Task: estimate the PET-MAD-S 1.6 (machine-learned potential) result for Sr2NF (R-3m).
Answer: bulk modulus 57 GPa

Task: estimate the PET-OMAD-S (machine-learned potential) result for YHfGe (P4/nmm).
Answer: bulk modulus 85 GPa

Q: What does PBEsol give for Sr4ZnAl (P4/mmm)?
A: The bulk modulus is 20 GPa.

Task: estimate the PET-OMat-S+D3(BJ) (machine-learned potential) result for ordered In0.5Ga0.5Sb (Cm).
Answer: bulk modulus 44 GPa